Fe₃Al₂B₂ in Cmmm, orthorhombic was studied in r2SCAN meta-GGA, where its D_calc equals 5.77 g/cm^3, its energy above the convex hull of competing phases equals 29 meV/atom, its atomisation energy per atom equals 5.06 eV atom⁻¹ and its DOS at E_F equals 0.34 per eV per atom.